DFT results

| Compound | Space group | Case | Method | Result |
|---|---|---|---|---|
| Mg₈Cu₂AlZn | No. 89 | -1% uniaxial strain along [001] | r2SCAN | density of states within about 0.4 eV of the Fermi level 0.344 states/eV per atom; energy relative to the unstrained cell 0.716 meV/atom; uniaxial stress, positive in tension -0.931 GPa |
| In₇NSb₆ | No. 160 | - | LDA | density of states within about 0.4 eV of the Fermi level 0.162 states/eV per atom |
| MgCuO₂ | No. 67 | - | HSE12s | density of states within about 0.4 eV of the Fermi level 0.177 states/eV per atom |
| SrHfPt₂ | No. 65 | - | r2SCAN | density of states within about 0.4 eV of the Fermi level 0.519 states/eV per atom |
| WMo₅C₆ | No. 187 | - | LDA | density of states within about 0.4 eV of the Fermi level 0.220 states/eV per atom |
| Ta₂NiAl₃ | No. 194 | at 20 GPa | vdW-DF-cx | density of states within about 0.4 eV of the Fermi level 0.404 states/eV per atom |
| NiAl₂ | No. 225 | - | HSE06 | density of states within about 0.4 eV of the Fermi level 0.373 states/eV per atom; highest zone-centre vibration of the computed cell 328.8 cm⁻¹ |
| Ag₈BC₃ | No. 221 | - | r2SCAN+rVV10 | density of states within about 0.4 eV of the Fermi level 0.488 states/eV per atom |
| Ti3Ta2NbMn3Ru3 | Cmm2 | - | AM05 | density of states within about 0.4 eV of the Fermi level 0.360 states/eV per atom |
| Zr₃O | No. 167 | - | LDA | density of states within about 0.4 eV of the Fermi level 0.606 states/eV per atom |
| SnTe | P63/mmc | - | LDA | density of states within about 0.4 eV of the Fermi level 0.222 states/eV per atom; highest zone-centre vibration of the computed cell 138.4 cm⁻¹ |
| HfTi2InC | P4/mmm | - | HSE06 | density of states within about 0.4 eV of the Fermi level 0.526 states/eV per atom |
| Ag5AuZn4 | C2 | - | LDA | density of states within about 0.4 eV of the Fermi level 0.254 states/eV per atom |
| SrCaRu₂Ge₂ | No. 99 | - | HSE06 | density of states within about 0.4 eV of the Fermi level 0.238 states/eV per atom |
| Pb2NiN2 | Fmmm | - | r2SCAN | density of states within about 0.4 eV of the Fermi level 0.298 states/eV per atom; highest zone-centre vibration of the computed cell 702.9 cm⁻¹; largest spin moment on one atom 1.093 μB |
| In₃S₂ | No. 12 | - | vdW-DF-cx | density of states within about 0.4 eV of the Fermi level 0.199 states/eV per atom |
| Au8SnSi | P-42m | - | vdW-DF3-opt1 | density of states within about 0.4 eV of the Fermi level 0.202 states/eV per atom |
| YScSeS | No. 6 | - | SCAN | density of states within about 0.4 eV of the Fermi level 0.388 states/eV per atom |
| CdSnBi₂ | No. 122 | - | SCAN | density of states within about 0.4 eV of the Fermi level 0.176 states/eV per atom |
| Sb₅AlN₃P₃ | No. 156 | on the lattice of In5AlN3P3 | LDA | density of states within about 0.4 eV of the Fermi level 0.348 states/eV per atom |
| rocksalt cadmium monoxide | - | - | LDA | density of states within about 0.4 eV of the Fermi level 0.284 states/eV per atom; highest zone-centre vibration of the computed cell 449.5 cm⁻¹ |
| Ga₄N₂AsSb | No. 25 | - | WC | density of states within about 0.4 eV of the Fermi level 0.188 states/eV per atom |
| SrAg₂GeSi | No. 42 | - | r2SCAN+rVV10 | density of states within about 0.4 eV of the Fermi level 0.300 states/eV per atom |
| CPb₃ | No. 156 | - | WC | density of states within about 0.4 eV of the Fermi level 0.409 states/eV per atom |
| Pd₅Pt₃Si₄ | No. 121 | - | r2SCAN | density of states within about 0.4 eV of the Fermi level 0.355 states/eV per atom; highest zone-centre vibration of the computed cell 397.5 cm⁻¹; energy of mixing from Pt2Si and Pd2Si in the I4/mmm structure -19.48 meV/atom |
| TiAu2 | I4/mmm | - | r2SCAN | density of states within about 0.4 eV of the Fermi level 0.508 states/eV per atom; spin polarisation near the Fermi level 42.86 %; highest zone-centre vibration of the computed cell 243.4 cm⁻¹; largest spin moment on one atom 0.473 μB |
| CoPt4 | I4/m | - | r2SCAN | density of states within about 0.4 eV of the Fermi level 0.968 states/eV per atom; spin polarisation near the Fermi level -29.38 %; largest spin moment on one atom 2.254 μB |
| BaTiP₂ | No. 12 | - | HSEsol+SOC | density of states within about 0.4 eV of the Fermi level 0.181 states/eV per atom |
| ZrTaSi | P4/nmm | - | optB88-vdW | density of states within about 0.4 eV of the Fermi level 0.433 states/eV per atom |
| Nb₃V₂Ge | No. 65 | - | r2SCAN | density of states within about 0.4 eV of the Fermi level 0.977 states/eV per atom; highest zone-centre vibration of the computed cell 277.8 cm⁻¹; energy of mixing from V5Ge and Nb5Ge in the Cmmm structure 49.89 meV/atom |
| La6P2Se3S | C2 | - | r2SCAN | density of states within about 0.4 eV of the Fermi level 0.461 states/eV per atom |
| CuAgGe₄P₆ | No. 8 | - | PBEsol | density of states within about 0.4 eV of the Fermi level 0.138 states/eV per atom; shear modulus (Hill average) 42.90 GPa; Young's modulus (Hill average) 109.8 GPa; highest zone-centre vibration of the computed cell 397.4 cm⁻¹; energy of mixing from CuGe2P3 and AgGe2P3 in the Imm2 structure 6.746 meV/atom; Poisson's ratio (Hill average) 0.280 |